Measurements on FeBiO3 (R3c) find an ordered moment of 3.75 μB (for Fe) and a saturation magnetisation of 0.0013 T (298 K, approximate, epitaxial film of an antiferromagnet). According to HSE06 hybrid DFT, beta-FeBiO3 has a highest magnetic moment on any atom of 4.00 Bohr magnetons, a volume magnetization μ_0M of 0.00 T and an energetic preference for ferromagnetism over the lowest-lying alternative ordering of -179 meV per magnetic atom.